| Crystal | Symmetry | System | Theory | Remark | Result |
|---|---|---|---|---|---|
| W2C | P-31m | dissolved Sb, rich limits set by the pure elements or spontaneous vacancies, ignoring other compounds | PBEsol on r2SCAN geometries | the same calculation in r2SCAN missed its lab check; this route is in doubt | equilibrium activation energy of diffusion by W vacancies, from its most stable site (W-rich) 3.89 eV; equilibrium activation energy of diffusion by W vacancies, from its most stable site (C-rich) 3.79 eV |
| tungsten carbide (WC) | P6̄m2, no. 187 | dissolved Bi, rich limits from the elemental reference phases or the onset of spontaneous vacancy formation, neglecting secondary compound phases | optB86b-vdW on r2SCAN geometries | the same calculation in r2SCAN missed its lab check | equilibrium activation energy of diffusion by W vacancies, from its most stable site (W-rich) 9.73 eV; equilibrium activation energy of diffusion by C vacancies, from its most stable site (W-rich) 8.63 eV; equilibrium activation energy of diffusion by W vacancies, from its most stable site (C-rich) 9.23 eV; equilibrium activation energy of diffusion by C vacancies, from its most stable site (C-rich) 10.10 eV |